Calculated properties

| Formula | Symmetry | Method | Result |
|---|---|---|---|
| Ta4Mo3Mn | P4/mmm | r2SCAN meta-GGA | Im ε_inter at ħω = 0.5 eV 72; Im ε_inter at ħω = 0.75 eV 35; Im ε_inter at ħω = 1 eV 40; Im ε_inter at ħω = 1.25 eV 30; Im ε_inter at ħω = 1.5 eV 23; Im ε_inter at ħω = 2 eV 19 |
| Sc4PtGaO | Cmcm | r2SCAN meta-GGA | mean imaginary part of the interband dielectric function from 800 to 2500 nm 25 |